Computed values

compound & case & method & remark & result \\
\hline
a-SiO2 (4.1 OH/nm²) & reaction C8H18O3P* + H2O → OctPO3H2 + OH* at a full inhibitor layer of octylphosphonic acid (bound by OctPO3H2 + OH* → PC8H18O3* + H2O; 4.1 per nm²), surface cell area 1.45 nm², p = 10 Pa & transition-state theory on rev-vdW-DF2//r2SCAN+rVV10 & r2SCAN+rVV10 missed its lab check on layers' densities and losses; one patch of a glass that a learned potential made; the reference surface relaxed to a lower form; the slab has a lower form & Ea for desorption of the gaseous product (Arrhenius, 250 °C) 1.22 eV; 250 °C desorption rate constant of the gaseous product, as log10(k/s⁻¹) 10.6 \\
a-HfO2 (6.7 OH/nm²) & reaction O-H* + LaCp3 → O-La(C5H5)2* + CpH (LaCp3 = tris(cyclopentadienyl)lanthanum) at a full inhibitor layer of aniline (bound by aniline + OH* → C6H6N* + H2O; 4.2 per nm²), surface cell area 1.19 nm², p = 10 Pa & transition-state theory on HSE06-D3(BJ)//r2SCAN+rVV10 & not checked against measurements; a surface atom is drawn up, over an unknown barrier; an unconfirmed saddle; one patch of a glass that a learned potential made; with estimated vibrations & log10 of the net rate per site in s⁻¹ at 150 °C, ignoring competing reactions -27.1; log10 of the net rate per site in s⁻¹ at 250 °C, ignoring competing reactions -22.4; log10 of the net rate per site in s⁻¹ at 350 °C, ignoring competing reactions -19.1 \\
clean (110) facet of W & MoF6 adsorbed on a full inhibitor layer of butanethiol (bound by BuSH → C4H9S* + ½ H2; 6.1 per nm²), surface cell area 1.48 nm², p = 10 Pa & transition-state theory on r2SCAN+rVV10 & not checked against measurements; each molecule is taken to wait as the bound ion; the adsorbed precursor is ionized, so this holds only at about one per cell; with estimated vibrations & log₁₀ of the equilibrium fractional surface coverage of the undissociated molecule at 400 °C, reactions excluded -0.2 \\
clean (10-10) facet of Ru & reaction MoOCl4 → MoOCl3* + Cl*, surface cell area 0.92 nm², p = 10 Pa & transition-state theory on optB88-vdW//r2SCAN+rVV10 & r2SCAN+rVV10 missed its lab check on sticking probabilities; a bond of the adsorbed molecule is much longer than in the gas; its electronic state is in doubt; other bonds change too; r2SCAN+rVV10's magnetism here may be an artefact & Arrhenius activation energy of the surface reaction starting from the adsorbed state at 250 °C 0.14 eV; log10 of the first-order rate constant for reaction of the adsorbed species, in s⁻¹, at 250 °C 11.3 \\
OH/H-terminated Si0.5Ge0.5(100) (Si-OH and Ge-H on every dimer, alternating from side to side along the row) & reaction O-H* + Hf(NMe2)4 → O-Hf(NMe2)3* + HNMe2 (Hf(NMe2)4 = tetrakis(dimethylamido)hafnium), surface cell area 1.22 nm², p = 10 Pa & transition-state theory on rev-vdW-DF2//r2SCAN+rVV10 & this method missed its lab check on sticking probabilities; an upper limit; no saddle was found; one random arrangement of the alloy & log10 of the reactive sticking coefficient at 250 °C 0.0 \\
bare TiN(100) slab & reaction AlHMe2 → C2H6Al* + H* (by C-H scission, on the surface's metal atoms; AlHMe2 = hydridodimethylaluminium) at a full inhibitor layer of aniline (bound by aniline → C6H6N* + ½ H2; 4.5 per nm²), less one molecule per cell,, 1.78 nm² periodic slab model & rev-vdW-DF2//r2SCAN+rVV10 & not checked against measurements & transition-state level, with the zero of energy at the separated reactants 0.63 eV; energy barrier with respect to the adsorbed state 2.32 eV; transition-state energy difference between the inhibited and uninhibited surfaces (inhibited − uninhibited, each at its best site) 1.02 eV; reaction energy from the separated reactants to the adsorbed products -0.40 eV \\
a-Al2O3 (7.2 OH/nm²) & reaction O-H* + MoO2Cl2 → O-MoO2Cl* + HCl at a full inhibitor layer of butylsilane (bound by SiH3(nBu) + H* → SiC4H11* + H2; 2.7 per nm²), surface cell area 1.11 nm², p = 10 Pa & transition-state theory on r2SCAN+rVV10 & not checked against measurements; one patch of a glass that a learned potential made; the slab has a lower form; with estimated vibrations & log10 of the net rate per site in s⁻¹ at 250 °C, ignoring competing reactions 3.0; log10 of the net rate per site in s⁻¹ at 400 °C, ignoring competing reactions 2.1; log10 of the net rate per site in s⁻¹ at 550 °C, ignoring competing reactions 1.6 \\
bare Cu(100) & reaction [C6H6N]* + Hf(NMe2)4 → NMe2* + [C6H6N]Hf(NMe2)3 (Hf(NMe2)4 = tetrakis(dimethylamido)hafnium) at a full inhibitor layer of aniline (bound by aniline → C6H6N* + ½ H2; 3.9 per nm²), 1.01 nm² cell, gas at 10 Pa & transition-state theory on optB88-vdW//r2SCAN+rVV10 & not checked against measurements; a surface atom is drawn up, over an unknown barrier; an inhibitor lifts off the surface, over an unknown barrier; an unconfirmed saddle; with estimated vibrations & log10 of the first-order rate constant for reaction of the adsorbed species, in s⁻¹, at 250 °C -8.7 \\
β-Si3N4(0001) with 6.0 Si-H and 6.0 NH per nm² & bis(cyclopentadienyl)ruthenium adsorbed, 1.50 nm² cell & transition-state theory on r2SCAN+rVV10 & not checked against measurements & kB T² d ln k_des/dT for molecular desorption at 250 °C 0.52 eV; log10 of the desorption prefactor of the molecularly adsorbed species in s⁻¹ at 250 °C 16.7; log10 of the rate constant for non-dissociative desorption in s⁻¹ at 150 °C 10.4; log10 of the rate constant for non-dissociative desorption in s⁻¹ at 250 °C 11.6; log10 of the rate constant for non-dissociative desorption in s⁻¹ at 350 °C 12.4; log10 of the rate constant for non-dissociative desorption in s⁻¹ at 450 °C 13.0 \\
Mo(110) surface covered by half a monolayer of oxygen on triply coordinated sites in a (2×1) pattern & reaction Hf(NEtMe)4 → C12H31HfN4* + H* (by C-H scission, on the surface's metal atoms; Hf(NEtMe)4 = tetrakis(ethylmethylamido)hafnium), surface cell area 1.12 nm², p = 10 Pa & transition-state theory on rev-vdW-DF2//r2SCAN+rVV10 & this method missed its lab check on sticking probabilities; assumes that the H is carried off; crowded by its periodic images; other bonds change too; with estimated vibrations & log10 of the net rate per site in s⁻¹ at 150 °C, ignoring competing reactions 4.1; log10 of the net rate per site in s⁻¹ at 250 °C, ignoring competing reactions 4.1; log10 of the net rate per site in s⁻¹ at 350 °C, ignoring competing reactions 4.0; log10 of the net rate per site in s⁻¹ at 450 °C, ignoring competing reactions 4.0 \\